Sc3Rh2In3 (P-62m) by PET-OMAD-S (machine-learned potential) → B_0 98 GPa